Computed values

r²SCAN+rVV10 run on monoclinic BiCu3SnS4 [Cm] finished: ΔE_f = -0.36 eV atom⁻¹
r²SCAN+U run on YNiBO4 [Pnma] finished: maximum local magnetic moment = 1.68 Bohr magnetons, μ_0M_s = 0.00 T, FM stabilisation energy against the most favourable competing order = -7 meV per magnetic atom